{"compound": "LaInOSe2 (100)", "space_group": "P4/nmm, #129", "system": "slab thickness = 6.1 Å", "method": "LDA", "remark": "doubtful: it includes the strain energy of another functional's geometry", "E_surf [J m-2]": 0.8}
{"compound": "SrAu2ZnGa (100)", "space_group": "I-4m2, #119", "system": "slab thickness = 8.6 Å", "method": "PET-OMat-S (machine-learned potential)", "E_surf [J m-2]": 0.7}
{"compound": "V4GaGeC2 (11-20)", "space_group": "P-6m2, #187", "system": "slab thickness = 7.3 Å", "method": "r2SCAN+D3(BJ)", "E_surf [J m-2]": 3.1}
{"compound": "Ir7Rh3 (110)", "space_group": "C2/m, #12", "system": "slab thickness = 11.0 Å", "method": "MACE-MPA-0 (machine-learned potential)", "E_surf [J m-2]": 2.9}
{"compound": "hafnium germanate (110)", "space_group": "I41/amd, #141", "system": "slab thickness = 11.8 Å", "method": "r2SCAN+D3(BJ)-ATM", "E_surf [J m-2]": 1.5}
{"compound": "Rh2In2Sn (10-10)", "space_group": "P-3m1, #164", "system": "slab thickness = 3.8 Å", "method": "PBEsol", "E_surf [J m-2]": 1.5}
{"compound": "La9Ga4", "space_group": "I4/m", "system": "(001) surface, 7.6 Å film", "method": "HSE06", "remark": "doubtful: it includes the strain energy of another functional's geometry", "E_surf [J m-2]": 0.9}
{"compound": "KScS2", "space_group": "R-3m", "system": "(11-20) surface, 5.7 Å film", "method": "PET-OMAD-S+D3(BJ) (machine-learned potential)", "E_surf [J m-2]": 1.0}